* RbNa2AgO2 [Pnnm]: mBJ (remark: doubtful) harmonic average of the effective mass of holes over crystal directions 5.259 m_e
* Hf3Sn2SSe9 [P3m1]: r2SCAN+rVV10 harmonic average of the effective mass of holes over crystal directions 0.303 m_e
* SSeSr₆Te₄ [C2/m, #12]: HSE06 harmonic average of the effective mass of holes over crystal directions 0.394 m_e, ΔE_mix vs. C2/m Sr₆S₅Se and C2/m Sr₆Te₅Se 23.81 meV per atom
* CaAl2SnO6 [R3]: r2SCAN (remark: doubtful) harmonic average of the effective mass of holes over crystal directions 2.610 m_e
* ordered ZnSnP₀.₅As₁.₅ [C2, #5]: r2SCAN+D3(BJ) harmonic average of the effective mass of holes over crystal directions 0.125 m_e
* Ba₂ClP [R3̄m, #166]: optB88-vdW (remark: doubtful) harmonic average of the effective mass of holes over crystal directions 1.334 m_e
* ordered In₀.₂Al₀.₈P₀.₈As₀.₂ [R3m, #160]: r2SCAN harmonic average of the effective mass of holes over crystal directions 0.367 m_e
* HInPRb [P6₃mc, #186]: r2SCAN+D3(BJ) harmonic average of the effective mass of holes over crystal directions 0.293 m_e
* ordered Ba₀.₅Ca₀.₅Ge₂O₅ [P1, #1]: PBEsol (remark: doubtful) harmonic average of the effective mass of holes over crystal directions 3.086 m_e
* LiO₂Ta [P6₃/mmc, #194]: PBEsol harmonic average of the effective mass of holes over crystal directions 0.644 m_e, Hill shear modulus 115.3 GPa, Hill-averaged Young's modulus 282.9 GPa, c11 480.6 GPa, c12 119.3 GPa
* Be₂P₂Sr [I4/mmm, #139]: r2SCAN harmonic average of the effective mass of holes over crystal directions 0.250 m_e
* ordered Ba₀.₅Ca₀.₅TiO₃ [R3, #146]: PBEsol harmonic average of the effective mass of holes over crystal directions 2.093 m_e, Hill shear modulus 57.35 GPa, Hill-averaged Young's modulus 149.9 GPa, highest phonon frequency at q = 0 for the cell used in the calculation 712.3 cm^-1, ΔE_mix vs. R3̄ CaTiO₃ and R3̄ BaTiO₃ 5.803 meV per atom, Poisson's ratio (Hill) 0.307
* I₄K₂Se [I4/mmm, #139]: PBEsol harmonic average of the effective mass of holes over crystal directions 2.651 m_e, Hill shear modulus 5.26 GPa, Hill-averaged Young's modulus 13.38 GPa, c11 24.65 GPa, c12 4.88 GPa
* Au₂CaSSiTe₃ [Cm, #8]: PBEsol (remark: doubtful) harmonic average of the effective mass of holes over crystal directions 0.412 m_e
* KLiO [I4/mmm]: r2SCAN (remark: doubtful) harmonic average of the effective mass of holes over crystal directions 4.057 m_e
* Al2PAs [C2/m]: r2SCAN harmonic average of the effective mass of holes over crystal directions 0.219 m_e
* ordered ZnSe₀.₈Te₀.₂ [R3m, #160]: TASK harmonic average of the effective mass of holes over crystal directions 0.356 m_e
* CdK₂S₄Sn [I4̄, #82]: PBEsol harmonic average of the effective mass of holes over crystal directions 0.786 m_e
* CsRbS₄SnTh [P2/m, #10]: mBEEF (remark: doubtful) harmonic average of the effective mass of holes over crystal directions 0.646 m_e
* KLuO2 [R3m]: r2SCAN (remark: doubtful) harmonic average of the effective mass of holes over crystal directions 1.194 m_e
* BNbO₄ [F4̄3m, #216]: SOGGA11 (remark: doubtful) harmonic average of the effective mass of holes over crystal directions 2.436 m_e
* CdCu₂S₃SeSn [Cm, #8]: r2SCAN (remark: doubtful: the gap is so narrow that the bands may be inverted) harmonic average of the effective mass of holes over crystal directions 0.246 m_e
* H₂HfSSe [C2/m, #12]: rVV10 (remark: doubtful) harmonic average of the effective mass of holes over crystal directions 0.287 m_e
* BBr₂KO₃Zn₂ [R32, #155]: HSE06 (remark: doubtful) harmonic average of the effective mass of holes over crystal directions 1.974 m_e